Computed values

Mo₅WN₃ in P3m1, No. 156, neutral W-site vacancy (V_W), simulation box of 36 atoms / GGA-PBEsol / density of states within about 0.4 eV of the Fermi level: 0.578 states/eV per atom
Al₂PtHf₂ in P4/mbm, No. 127, neutral antisite Hf on the Pt sublattice (Hf_Pt), simulation box of 40 atoms / r²SCAN / density of states within about 0.4 eV of the Fermi level: 0.483 states/eV per atom
Pt₃TiTe₈ in P3̄m1, No. 164, neutral antisite Ti on the Pt sublattice (Ti_Pt) (site 1 of 2), simulation box of 36 atoms / r2SCAN+D3(BJ) / density of states within about 0.4 eV of the Fermi level: 0.518 states/eV per atom
cubic niobium-three-tin / rVV10 / density of states within about 0.4 eV of the Fermi level: 1.183 states/eV per atom
Ag₈Sc in I4/mmm, No. 139, neutral Ag-site vacancy (V_Ag) (next to 11 Ag and 1 Sc), simulation box of 27 atoms / HSE / density of states within about 0.4 eV of the Fermi level: 0.373 states/eV per atom
CaLa₂CSn in P4/mmm, No. 123, neutral interstitial N (Nᵢ), simulation box of 30 atoms / LDA / density of states within about 0.4 eV of the Fermi level: 0.414 states/eV per atom
RuWHfC in P6̄m2, No. 187, neutral W-site vacancy (V_W), simulation box of 32 atoms / MGGAC / density of states within about 0.4 eV of the Fermi level: 0.561 states/eV per atom
Mn₃Nb₂Ge in P6₃/mmc, No. 194, Bi at the Ge position (Bi_Ge), x_Bi = 16.7% / HSE (remark: doubtful: the cell isn't fully relaxed) / density of states within about 0.4 eV of the Fermi level: 0.562 states/eV per atom / spin polarisation near the Fermi level: 14.72 % / net spin moment of the cell: 60.76 μB / largest spin moment on one atom: 3.967 μB
marcasite-type ruthenium dinitride, Zn at the Ru position (Zn_Ru), 1/8 substitution / r²SCAN / density of states within about 0.4 eV of the Fermi level: 0.357 states/eV per atom
Sb₄AsTe₇ in P3̄m1, No. 164 / PBEsol+D3(BJ) / density of states within about 0.4 eV of the Fermi level: 0.388 states/eV per atom
ZnIrMg₆ in I4/mmm, No. 139, Cd at the Zn position (Cd_Zn), 1/9 substitution / optB86b-vdW / density of states within about 0.4 eV of the Fermi level: 0.320 states/eV per atom
TiNb2Mo3 in P4/mmm / rev-vdW-DF2 / density of states within about 0.4 eV of the Fermi level: 1.020 states/eV per atom
Ta₃Ti₅C₄ in R3m, No. 160, neutral C-site vacancy (V_C) (next to 2 Ta and 4 Ti), simulation box of 24 atoms / r²SCAN / density of states within about 0.4 eV of the Fermi level: 0.641 states/eV per atom
CoNbP in P31m, No. 157, neutral Nb-site vacancy (V_Nb), simulation box of 27 atoms / GGA-PBEsol / density of states within about 0.4 eV of the Fermi level: 0.785 states/eV per atom
Ti4Mn2Rh4Au2AlGa3 in Fmm2 / r2SCAN+rVV10 / density of states within about 0.4 eV of the Fermi level: 0.386 states/eV per atom / energy of mixing from Ti2MnRh2AuGa2 and Ti2MnRh2AuAl2 in the P-4m2 structure: -0.410 meV/atom
hexagonal CoMnGe, Fe at the Mn position (Fe_Mn), x_Fe = 25% / GGA-PBEsol / density of states within about 0.4 eV of the Fermi level: 0.847 states/eV per atom / spin polarisation near the Fermi level: -20.38 % / net spin moment of the cell: 11.22 μB / largest spin moment on one atom: 2.678 μB